Computed values

ordered BeZn2Se2S0.5Te0.5 (P1) / GGA-PBEsol / electron effective mass m* 0.18 m₀
Ca3SeC3 (P-6m2) / HLE17 (remark: doubtful) / electron effective mass m* 1.62 m₀
MgHg2Zn3Te6 (P3m1) / GLLB-SC / electron effective mass m* 0.06 m₀
Mg2CdZn3S6 (P3m1) / N12 / electron effective mass m* 0.26 m₀
K2Mg2PAs (P4mm) / LAK / electron effective mass m* 0.22 m₀
ordered Mg0.2Cd0.4Zn0.4Se (Imm2) / GGA-PBEsol / electron effective mass m* 0.10 m₀
AuKCl2 (P63/mmc) / GGA-PBEsol / electron effective mass m* 0.71 m₀
Zn2CdAl3Bi3Te3 (Cm) / AM05 (remark: doubtful: the gap is so narrow that the bands may be inverted) / electron effective mass m* 0.02 m₀
CuMgNaF6 (P312) / r²SCAN+SOC (remark: doubtful) / electron effective mass m* 5.88 m₀
HgZn3SeTe3 (Amm2) / r²SCAN+D4 / electron effective mass m* 0.10 m₀
Pb2Sb2STe4 (R3m) / TASK / electron effective mass m* 0.38 m₀
SbAlSe3 (R3m) / r²SCAN+rVV10 / electron effective mass m* 0.30 m₀
ordered Cs0.75Rb0.25I (Cmmm) / r²SCAN / electron effective mass m* 0.36 m₀
ordered Cs1.5Rb0.5S (P-4m2) / WC / electron effective mass m* 0.60 m₀
Zn3SeTe2 (Imm2) / MS-B86bl / electron effective mass m* 0.10 m₀
NiSrSO6 (P312) / HSE06 / electron effective mass m* 2.86 m₀
ordered Sr0.5Ca0.5W0.5Mo0.5O4 (I-4) / LDA (remark: doubtful) / electron effective mass m* 2.58 m₀
Cd2ZnO3 (Cmc21) / mTASK / electron effective mass m* 0.18 m₀
GaCuNa2F6 (C2/m) / PBEsol+D3(BJ) / electron effective mass m* 0.75 m₀
Be2CdHgTe4 (I-4) / GGA-PBEsol (remark: doubtful) / electron effective mass m* 0.15 m₀
ordered Cd0.25Zn0.75O (Amm2) / TM (remark: doubtful: the cell isn't fully relaxed) / electron effective mass m* 0.08 m₀
ordered W0.5Mo0.5Te0.75S0.75Se0.5 (Pm) / OFR2 / electron effective mass m* 0.72 m₀
CuMgP (P63mc) / HSE06 / electron effective mass m* 0.36 m₀
C3BrN (P21/m) / r²SCAN+rVV10+SOC (remark: doubtful: it relaxed to a cell whose proportions differ from the given one's by over 8%) / electron effective mass m* 0.97 m₀
Cu2SrTe2 (P-3m1) / BEEF-vdW (remark: doubtful) / electron effective mass m* 0.25 m₀
Sr2CdP2 (Cmc21) / LAK / electron effective mass m* 0.24 m₀
PbZnBeTe3 (Cc) / GLLB-SC / electron effective mass m* 0.37 m₀
ordered NaRbS0.5Se0.5 (P4mm) / AK13 / electron effective mass m* 0.61 m₀
FrMnCl3 (P63/mmc) / MGGAC (remark: not the ground state) / electron effective mass m* 1.80 m₀
YCs2BiSeS3 (Pm) / r²SCAN / electron effective mass m* 0.40 m₀
ScCsO2 (P63/mmc) / WC / electron effective mass m* 0.44 m₀
CdCa4Te5 (I4/mmm) / r²SCAN+rVV10 (remark: doubtful) / electron effective mass m* 1.13 m₀